Computed values

According to DFT-r2SCAN, Ca3Si2N2 [P21/m] has a reflectance at a wavelength of 450 nm of 30 %, a reflectance at a wavelength of 550 nm of 30 %, a reflectance at a wavelength of 633 nm of 27 % and a reflectance at a wavelength of 650 nm of 26 %.

According to r2SCAN+rVV10, C₁₀H₁₀CoN₁₂O₂ [P2₁/c] has an energy separation between the spin-up and spin-down valence band maxima of 0.21 eV and an opposite-spin CBM relative to the overall CBM of 0.18 eV.

According to r2SCAN+U+rVV10, Fe₇Sb₁₀O₁₈Cl₈ [P1̄] has a Weiss temperature of -2.0 K.

According to DFT-r2SCAN, Ba₃MgIr₂O₉ [P3̄m1] has a mean atoms-in-molecules (AIM) charge on Ba of 1.59 e, a mean atoms-in-molecules (AIM) charge on Mg of 1.78 e, a mean atoms-in-molecules (AIM) charge on Ir of 2.00 e and a mean atoms-in-molecules (AIM) charge on O of -1.17 e.

At the r2SCAN+rVV10 level, VW2Te2Se4 [P3m1] shows a saturation magnetic polarisation Js of 0.057 T and a spin polarization at EF of -100 %.

At the r2SCAN+rVV10 level, Rb₂CoPt₂S₄ [C2/m] shows a distance to the convex hull of 25 meV atom⁻¹, a cohesive energy per atom of 4.28 eV atom⁻¹, a density ρ of 5.81 g/cc and a formation energy with SOC of -0.804 eV atom⁻¹.

At the DFT-r2SCAN level, CdMnCrS₄ [Imma] shows a calculated energy band gap of 0.0 eV.

According to r2SCAN+rVV10, SrBiSb [Cmcm] has a N(EF) including spin-orbit coupling of 0.30 per eV per atom.

According to DFT-r2SCAN, HfTiNb2 [F-43m] has a Fermi-level density of states of 1.19 per eV per atom.

According to DFT-r2SCAN, Ba₃InTc₂O₉ [P6₃/mmc] has an abs(CQ) for Tc of 7.23 MHz and a highest-frequency Tc NQR line of 1.20 MHz.

At the r2SCAN shifted to the HSE06 gap + SOC level, Bi₃TeBr₇ [P3m1] shows an ordinary refractive index at 589 nm of 3.54 and a refractive index along the c axis at 589 nm of 2.92.

According to DFT-r2SCAN, La₃Sc₂S₇ [C2/m] has a resistivity–mean free path product along the worst axis of 423 ×10⁻¹⁶ Ω m².